First-principles data

Formula & Symmetry & Case & Method & Remark & Result \\
\hline
Sr5Se4Te & I4/m & - & PBEsol & without LO-TO splitting & top zone-centre optical mode 170 cm^-1 \\
Ga$_2$AlBSb$_4$ & R3m, #160 & - & PET-MAD-S 1.6 (machine-learned potential) & - & C$_{44}$ 32.39 GPa; VRH Poisson's ratio 0.245; H$_V$ (empirical estimate) 5.287 GPa; polycrystalline P-wave velocity 4.438 km s⁻¹; v$_t$ (polycrystal) 2.579 km s⁻¹; elastic Debye temperature θ$_D$ 286.9 K \\
V$_4$Mo$_2$N$_3$ & C2, #5 & - & LDA & - & density of states N(E) averaged over approximately E$_F$ ± 0.2 eV 0.792 states/eV per atom \\
YAlN$_2$ & P3m1, #156 & (10$\bar{1}$0) plane strained biaxially by -1% & DD-RSH-CAM & - & calculated E$_g$ 3.2 eV \\